DFT results

crystal & case & theory & remark & Bader partial charge on the reacting O atom in the transition-state structure [e] & Bader partial charge on the reacting Mo atom in the transition-state structure [e] & Bader partial charge on the reacting C atom in the transition-state structure [e] \\
\hline
amorphous SiO2 with 4.1 OH per nm² & reaction Mo(CO)6 → Mo(CO)5* + CO at a full inhibitor layer of trimethoxy(phenyl)silane (bound by SiPh(OMe)3 + H* → SiC8H11O2* + CH4O; 2.1 per nm²), less one molecule per cell,, 1.45 nm² cell & r2SCAN+rVV10 & one patch of a glass that a learned potential made; the reference layer relaxed to a lower form; the slab has a lower form & -1.50 & 1.47 & 1.12 \\